First-principles data

With HSE06, we obtain for interstitial H near the interface of SiO2 on Si(110) (0.2 Å into the Si from interface 1, bonded to 1 Si at charge +1, bonded to 1 Si at charge -1) (remark: one site in one model; its depth differs with its charge; this method missed its lab check) a Fermi energy relative to the Si VBM at which charge states +1 and -1 are equally stable of 1.01 eV, a distance of the (+1/-1) trap level below EC of Si of 0.12 eV, a trap energy ET − EV for the +1/-1 transition, with respect to the a-SiO₂ valence band of 4.54 eV and an Ec − E(+1/-1), amorphous SiO₂ of 2.93 eV.